Ti4CoCu3 (P4mm) was studied in r2SCAN, where its average DOS within approximately ±0.2 eV of the Fermi level equals 0.758 states/eV per atom.

Te₂Se (P6₃mc) (+1% uniaxial strain parallel to [1-100]) was studied in r2SCAN+D3(BJ), where its cell volume per atom equals 30 Å3/atom.

Within MACE-MPA-0 (machine-learned potential), Y₂MnV₃Al₄C₂ (Fmmm) (remark: not the ground state) is found to have a softest optical mode frequency at q = 0 (negative if unstable) of 51.61 1/cm.

Within HSE06, Rb4ClBr3 (Pm-3m) (+2.4% uniaxial strain along [110], other dimensions held) is found to have a mean nearest-neighbour distance of 3.452 Å, a shortest bond length from Cl to its first coordination sphere of 3.452 Å and a maximum distance from Cl to its first-shell neighbors of 3.494 Å.